Computed values

Compound & Space group & System & Method & Cubic force at classical thermal amplitudes (% of harmonic) & Percentage of the inverse lifetime of heat-carrying phonons due to four-phonon collisions & 100 × κ$_{C}$/(κ$_{P}$ + κ$_{C}$) \\
\hline
Ca$_{2}$Zn$_{2}$P$_{3}$ & C2/m & calculated at 600 K & DFT-r2SCAN & 30 & 12 & 19 \\
YIn$_{2}$AlS$_{6}$ & C2/c & calculated at 300 K & r²SCAN+rVV10 & 19 & 10 & 13 \\
Sr$_{3}$SbN & P6$_{3}$/mmc & calculated at 300 K & r²SCAN+rVV10 & 15 & 15 & 5 \\
SrAc2H4S2 & I4/mmm & at 600 K & DFT-r2SCAN & 24 & 10 & 7 \\
BaUTe4 & C2/m & at 600 K & r²SCAN+rVV10 & 28 & 17 & 25 \\
L12 Fe3Ga & Pm-3m & at 600 K & DFT-r2SCAN & 19 & 16 & 5 \\
Cs$_{2}$La$_{2}$CeS$_{6}$ & C2/m & calculated at 600 K & r²SCAN+rVV10 & 29 & 16 & 14 \\
clinopyroxene ZnSiO$_{3}$ & C2/c & calculated at 300 K & DFT-r2SCAN & 13 & 18 & 18 \\